We ran HSE06 on MgCdGe2P4 (I-4) and found that its theoretical E_g is 2.2 eV.
We ran PBEsol on Ga2AlBN4 (P-42m) and found that its formation energy is -0.8 eV per atom.